First-principles data

formula	symmetry	system	functional	remark	result
Mo2Ni intermetallic	Fm-3m	P = 3 GPa	LDA	-	near-Fermi-level density of states (DOS, window half-width ≈ 0.2 eV) 1.224 states/eV per atom; Fermi velocity averaged over the Fermi surface 3.666 10⁵ m/s
ordered Ba0.5Sr0.5MoO3	P4/mmm	+1% isotropic strain within the (110) plane	PBEsol	-	out-of-plane strain normal to (110) -0.798 %
MgCd2Se3 (magnesium cadmium selenide)	P63mc	-	SevenNet-l3i5 (machine-learned potential)	-	E_rel (reference: P3m1 ordering, 33% unlike pairs) 0.244 meV/atom
Cs2GeI6	Fm-3m	under uniaxial strain of -1.2% in the [110] direction	PBEsol	without LO-TO splitting	highest-frequency Γ mode without LO–TO splitting 166 1/cm
strontium sulfide	Fm-3m	at the lattice parameters of SrSe	PET-MAD-S 1.6+D3(BJ) (machine-learned potential)	-	longitudinal acoustic velocity (polycrystalline average) 4.778 km s⁻¹; speed of sound (shear waves, polycrystal) 2.985 km s⁻¹; θD from the mean sound velocity 314.2 K
ScYAl4N6 (scandium yttrium aluminum nitride)	Cm	-	PET-OMat-S (machine-learned potential)	-	G_Hill 83.10 GPa; Young's modulus (Voigt–Reuss–Hill average) 213.8 GPa
Al4PN3	Cm	-	r²SCAN+D4	-	calculated lowest direct bandgap 0.917 eV
GeNbAsO6	P312	-	PBE	doubtful	mean high-frequency relative permittivity 6.150; directionally averaged long-wavelength refractive index 2.480